Simulation summary

compound; case; method; remark; per-molecule reaction energy ΔE_r (from the uncoated surface and gaseous reactant, ΔE_r < 0 favorable) [eV]
OH/NH-terminated β-Si3N4(0001) (6.0 and 6.0 nm⁻², respectively); ordered monolayer of the silanetriol C12H25F3O3Si (O-H* + R-Si(OH)3 → O-Si(OH)2R* + H2O, R = 12,12,12-trifluorododecyl), 4 molecules per nm², 2 per cell; optB88-vdW on rev-vdW-DF2 geometries; "not checked against measurements; the silanes aren't cross-linked; the uncoated surface has a lower, rebuilt form"; -1.52
bare rutile GeO2(110); ordered monolayer of the sulfonic acid C10H5F17O3S (R-SO3H → RSO3* + H*, R = 1H,1H,2H,2H-perfluorodecyl, H* on a surface anion), 2.8 molecules per nm², 1 per cell; r2SCAN+rVV10 on rev-vdW-DF2 geometries; "not checked against measurements; sensitive to the slab's thickness"; -3.55